Computed values

formula & space group & method & G$_{VRH}$ [GPa] & Young's modulus (Voigt–Reuss–Hill average) [GPa] & elastic constant C$_{11}$ [GPa] & elastic constant C$_{12}$ [GPa] & elastic constant C$_{13}$ [GPa] & elastic constant C$_{33}$ [GPa] \\
\hline
VLuYAsO$_8$ & I$\bar{4}$m2 & DFT-PBEsol & 55.68 & 147.6 & 252.0 & 47.88 & 93.07 & 321.3 \\